With PBEsol, we obtain for hafnium tin vanadium oxide (Hf2SnVO8) (space group Cmm2, No. 35) a net moment of 0.08 μB/atom. Calculations on the Co-Ag-Cu compound CoAg2Cu (space group P4/mmm, No. 123) with HSE12s yield a net moment of 0.65 μB/atom. Calculations on the Ti-Cu-Al compound Ti2CuAl3 (space group R-3m, No. 166) (+2.25% biaxial strain in the (11-20) plane) with PBEsol+SOC yield a net moment of 0.10 μB/atom. Measurements on unstrained HfCo2Ga (L2_1, Fm-3m) find a saturation moment per atom of 0.135 μB. With r2SCAN, we obtain for Heusler HfCo2Ga (-2% uniaxial strain along [111]) a net moment of 0.26 μB/atom.